crystal  system  functional  remark  energy of the crystal that it was cut from relative to the bulk monoclinic (P21/c) phase [meV per cation]
free-standing (001) slab of polar orthorhombic (Pca21) ZrO₂ with 6 cation layers  polar axis c, with 1 × (3 O replaced by 2 N) on each face per 27 Å² cell, faces named by its polarization as cut  LDA on r2SCAN+rVV10 geometries  not checked against measurements  40.1
freestanding HfO₂ membrane with (112) faces and 3 cation layers, derived from the tetragonal P42/nmc polymorph  indexed on a 3.6 × 3.6 × 5.2 Å cell, bare, held to its symmetry  PBEsol on r2SCAN+rVV10 geometries  not checked against measurements  134.8
free-standing (001) slab of polar orthorhombic (Pca21) Hf₀.₅Zr₀.₅O₂ with 6 cation layers  polar axis c, Hf and Zr in alternate planes, 1×2 cell, with 1 × (O²⁻ added on the positive face and O²⁻ taken off on the negative face) per 53 Å² cell  one-shot HSE06 on r2SCAN+rVV10 orbitals and geometries  not checked against measurements  66.7